Calculated properties

[GGA-PBEsol] a single P adatom on bare InP(110) (remark: the same calculation in r2SCAN+rVV10 missed its lab check on barriers): surface migration energy by the hopping mechanism, easiest direction = 0.544 eV, activation energy for adatom hopping in the second easiest direction = 0.860 eV
[r²SCAN+rVV10] single Rh adatom on Rh(111) with 25% of the surface-layer atoms replaced by Ti (remark: not checked against measurements; the program warned about an electronic state; the slab's magnetism may be an artefact; the added element's arrangement is assumed): surface migration energy by the hopping mechanism, easiest direction = 0.495 eV
[r²SCAN+rVV10] S monomer on Co(0001) (remark: this method missed its lab check on barriers): surface migration energy by the hopping mechanism, easiest direction = 0.150 eV
[RPBE] In monomer on Cu(111) (remark: the same calculation in r2SCAN+rVV10 missed its lab check on barriers): surface migration energy by the hopping mechanism, easiest direction = 0.021 eV
[GGA-PBEsol] single Mo adatom on 1L-MoTe2 (remark: the same calculation in r2SCAN+rVV10 missed its lab check on barriers; the adatom is metastable, as it's lower once it enters or rearranges the surface; assumes that the spin changes freely along the path; functionals disagree on its spin): surface migration energy by the hopping mechanism, easiest direction = 0.466 eV
[RPBE] single W adatom on W(110) with 25% of the surface-layer atoms replaced by Ga (remark: not checked against measurements; the added element's arrangement is assumed): surface migration energy by the hopping mechanism, easiest direction = 1.648 eV, surface exchange barrier = 1.654 eV
[rev-vdW-DF2] single Mo adatom on clean NiAl(110) (remark: the same calculation in r2SCAN+rVV10 missed its lab check on barriers; functionals disagree on its spin): surface migration energy by the hopping mechanism, easiest direction = 0.776 eV, activation energy for adatom hopping in the second easiest direction = 0.822 eV
[r²SCAN+rVV10] a single Cu adatom on two layers of pseudomorphic Ir on Ru(0001) (remark: not checked against measurements; the program warned about an electronic state; the added element's arrangement is assumed): surface migration energy by the hopping mechanism, easiest direction = 0.160 eV
[RPBE] Al monomer on Mo(100) (remark: the same calculation in r2SCAN+rVV10 missed its lab check on barriers): surface migration energy by the hopping mechanism, easiest direction = 1.224 eV, surface exchange barrier = 1.358 eV
[r²SCAN+rVV10] Pd monomer on Pt(110) (remark: this method missed its lab check on barriers; the slab's magnetism may be an artefact): surface migration energy by the hopping mechanism, easiest direction = 0.741 eV, activation energy for adatom hopping in the second easiest direction = 1.435 eV, surface exchange barrier = 0.871 eV
[GGA-PBEsol] single Au adatom on the Au(111) surface (remark: the same calculation in r2SCAN+rVV10 missed its lab check on barriers): surface migration energy by the hopping mechanism, easiest direction = 0.142 eV
[r²SCAN+rVV10] Ru monomer on Mg(0001) (remark: this method missed its lab check on barriers; the adatom is metastable, as it's lower once it enters or rearranges the surface; functionals disagree on its spin): surface migration energy by the hopping mechanism, easiest direction = 0.134 eV